Calculated properties

compound  space group  system  theory  result
Sc2GaAlN4(0 1 0) surface  C2/m  6.1 Å thin film  EV93  electron affinity 2.03 eV
Cd3ZnS4  Cm  -  GW (G0W0 from HSE06)  calculated band gap 2.53 eV